Calculated properties

According to r2SCAN meta-GGA, rhombohedral In1 P1 Te1 Zn1 (R3m, no. 160) has a mass density of 5.195 g/cm^3, an average nearest-neighbor distance of 2.471 angstrom, a lattice parameter along the a axis of 4.239 angstrom, a unit-cell parameter c of 20.88 angstrom and an average distance from the P site to its 4 nearest neighbors of 2.507 angstrom.
At the DFT-LDA level, hexagonal H1 Ho1 S1 (P-6m2, no. 187) shows a density of states within about 0.2 eV of the Fermi energy of 4.317 states/eV per atom, a ⟨v_F⟩ of 0.259 10⁵ m/s, a spin polarisation near the Fermi level of -99.04 % and a largest atomic spin magnetic moment of 3.829 Bohr magnetons.
At the HSE06 hybrid DFT level, tetragonal C1 Cr1 N2 W2 (I4/mmm, no. 139) shows a calculated electronic band gap of 0.00 eV.
At the HSE06 hybrid DFT level, orthorhombic Be1 Se1 Te2 Zn2 (Imm2, no. 44) (remark: doubtful) shows a hole conductivity effective mass (directional harmonic mean) of 0.294 m_0.
At the r2SCAN meta-GGA level, tetragonal Al6 Ir1 Ni4 Rh1 (I4mm, no. 107) shows a C33 of 257.0 GPa, a C44 of 134.3 GPa, a VRH Poisson's ratio of 0.315, a speed of sound (longitudinal, polycrystalline) of 6.230 km/s, a shear sound speed (polycrystalline) of 3.236 km/s and a θ_D^el of 466.1 K.
At the TPSS level, RbCaH3 (Pm-3m) shows a hole conductivity effective mass (directional harmonic mean) of 1.749 m_0.
According to DFT (PBEsol), Fe4N3 (I4/mmm) has a mass density of 7.392 g/cm^3, an average nearest-neighbor distance of 1.946 angstrom, a lattice parameter along the a axis of 3.927 angstrom, a unit-cell parameter c of 7.731 angstrom and a d_avg (Fe site to first-shell neighbours) of 1.963 angstrom.
According to r2SCAN meta-GGA, orthorhombic Al7 Pt5 Ti2 (Cmmm, no. 65) (in the Pt5Cu2Al7 lattice) has a density of states within about 0.4 eV of the Fermi energy of 0.520 states/eV per atom.
At the DFT (PBEsol) level, trigonal F6 Tl2 W1 (P-3m1, no. 164) shows a C33 of 30.91 GPa, a C44 of 9.83 GPa, a VRH Poisson's ratio of 0.422, a speed of sound (longitudinal, polycrystalline) of 2.082 km/s, a shear sound speed (polycrystalline) of 0.765 km/s and a θ_D^el of 101.4 K.
According to DFT (PBEsol), rhombohedral Hg1 In4 Sb4 Te1 (R3m, no. 160) has a formation enthalpy of -0.09 eV/atom.
According to PBEsol+DMFT, cubic Hf1 K2 O6 Ru1 (Fm-3m, no. 225) has a largest local d moment surviving at long times in the paramagnet of 1.125 Bohr magnetons, a largest instantaneous d-shell magnetic moment of 1.984 Bohr magnetons and a mass enhancement m*/m of 1.946.
At the rSCAN level, Pt5Ag (P4/mmm) (+1.6% biaxial strain in the (100) plane, other dimensions held) shows a density of states within about 0.2 eV of the Fermi energy of 1.389 states/eV per atom.
At the DFT-LDA level, cubic Au2 Mn1 Sn1 (Fm-3m, no. 225) shows an orbital moment m_orb of the most strongly magnetic element of 0.002 Bohr magnetons.
According to HSE06 hybrid DFT, monoclinic Cd2 K2 Sr1 Te4 (C2/m, no. 12) (-2.4% (010) biaxial strain, out-of-plane dimension fixed) has an average nearest-neighbor distance of 3.039 angstrom, a shortest center-to-vertex distance in the Te coordination polyhedron of 2.758 angstrom and a longest Te bond length in the first coordination shell of 2.967 angstrom.
According to r2SCAN meta-GGA, tetragonal Ca6 O2 Si1 Sn1 (P4/mmm, no. 123) has a calculated electronic band gap of 0.15 eV.
At the r2SCAN meta-GGA level, Ti2V3Fe (R-3m) shows a density of states within about 0.2 eV of the Fermi energy of 0.870 states/eV per atom, a shear modulus (VRH average) of 64.31 GPa, a Young's modulus (Voigt–Reuss–Hill average) of 172.6 GPa, a C11 of 253.5 GPa, a C12 of 124.6 GPa and a C13 of 153.7 GPa.